Task: estimate the DFT (r2SCAN) result for calcium niobium oxide (CaNb3O6) [Immm].
Answer: mean linear thermal expansion (100 K) 2.3 ppm/K, mean linear thermal expansion (200 K) 5.1 ppm/K, mean linear thermal expansion (300 K) 6.6 ppm/K, mean linear thermal expansion (400 K) 7.3 ppm/K, mean linear thermal expansion (500 K) 7.7 ppm/K and mean linear thermal expansion (700 K) 8.0 ppm/K

Task: estimate the DFT (r2SCAN) result for Ti2Ge3Si [C2221].
Answer: mean linear thermal expansion (1000 K) 12.8 ppm/K

Q: What does DFT (r2SCAN) give for magnesium orthovanadate [Cmce]?
A: The mean linear thermal expansion (1000 K) is 10.7 ppm/K.

Q: What does r2SCAN+rVV10 give for In7AlSb8 [F-43m]?
A: The mean linear thermal expansion (100 K) is 2.7 ppm/K, the mean linear thermal expansion (200 K) is 4.6 ppm/K, the mean linear thermal expansion (300 K) is 5.2 ppm/K, the mean linear thermal expansion (400 K) is 5.3 ppm/K, the mean linear thermal expansion (500 K) is 5.4 ppm/K and the mean linear thermal expansion (700 K) is 5.5 ppm/K.